Computed values

crystal	symmetry	case	method	remark	C_Q(⁶⁹Ga) [MHz]	Voronoi spin population of the atom [electrons]
wurtzite GaN	P63mc	P on N's site next to interstitial N, charge 0, spin 1/2, about Cs symmetry, nucleus: Ga with 3 N at 1.92 to 1.93 Å and 1 P at 2.17 Å, 2.17 Å from the atom with the most spin	DD-PBE0 on HSE06 geometries	-	9.83	-0.001
β-Ga2O3	#12	pair made of a Fe-on-Ga substitution and an Al-on-Ga substitution (Fe_Ga–Al_Ga), charge +1, spin 2, on the Ga site with 6 O at a mean 2.00 Å and the Ga site with 6 O at a mean 2.00 Å, about C1 symmetry, nucleus: Ga with 4 O at 1.82 to 1.90 Å, 3.29 Å from the atom with the most spin	r2SCAN on HSE06 geometries	the ground state is unsure	20.3	0.006